Computed values

## Y4In5Se3 in C2/m
GGA-PBEsol results
mean atomic volume: 24 A^3/atom

## Zr6FeGaSn in P-6
GAM results
mean atomic volume: 21 A^3/atom